Q: What does DFT-HSE06 give for a sheet of InS (space group P63/mmc) (3 layers)?
A: The valence band maximum below the vacuum level is 6.39 eV.

Task: estimate the DFT (LDA) result for a two-dimensional structure of 1T-chromium ditelluride (4 layers).
Answer: density of states within about 0.2 eV of the Fermi energy 0.597 states/eV per atom, spin polarization near the Fermi level 57.90 % and maximum atom-resolved spin moment 2.571 μ_B

Q: What does DFT-r2SCAN give for In substituting for Sn in SnSi4C5 (space group P3m1) (1 in 4)?
A: The lattice constant a is 3.164 angstrom, the cell length c is 13.15 angstrom, the average nearest-neighbor distance at the 4-coordinate dopant site is 2.132 angstrom and the relative variation of the volume per atom is -0.187 %.

Task: estimate the RPBE result for K (space group Im-3m).
Answer: density of states within about 0.2 eV of the Fermi energy 0.737 states/eV per atom and Fermi velocity averaged over the Fermi surface 8.397 10⁵ m/s

Q: What does PET-OMat-S (machine-learned potential) give for Ta3Ge2Si4 (space group C222)?
A: The cell volume per atom is 15.3 Å^3/atom.

Task: estimate the DFT-PBE result for a sheet of ScGe2SbSe5 (space group P3m1) (1 layer).
Answer: direction-averaged hole mass m_h (harmonic mean) 0.301 m0

In the lab, GaSb (cubic, F-43m) shows an electron affinity of 4.06 eV (300 K).
Q: What does DFT-r2SCAN give for the (101̄0) face of wurtzite gallium antimonide (14.9 Å film)?
A: The EA is 3.98 eV.

Q: What does DFT-PBE give for NbSiAs (space group P4/nmm)?
A: The density of states within about 0.4 eV of the Fermi energy is 0.248 states/eV per atom.